cubic antiperovskite La₃AlN by r²SCAN → computed VBM–CBM gap 0.00 eV